Computed values

formula  system  method  remark  result
isolated neutral Mg–In diatomic system  lowest electronic state found, relative to the separate atoms  scalar-relativistic Hartree-Fock  not checked against measurements  E_int at R = 0.5 Å 1130.6 eV; E_int at R = 0.6 Å 648.8 eV; E_int at R = 0.7 Å 400.3 eV; E_int at R = 0.8 Å 260.1 eV; E_int at R = 0.9 Å 166.9 eV; E_int at R = 1 Å 105.4 eV
single-layer MoS2 nanosheet  one impact of a neutral 25 eV Ar atom, incident along the normal, on a line that passes 0.98 Å from S at the top and 1.12 Å from Mo 1.6 Å below the top, slab at 0 K, at the moment of the greatest force on the projectile  r2SCAN molecular dynamics  one trajectory, not a mean  force on the incident particle 20.5 eV/Å; distance between the projectile and the nearest S atom 1.73 Å; instantaneous penetration depth of the projectile from the topmost host atom (negative above it) -1.00 Å; projectile kinetic energy 10.88 eV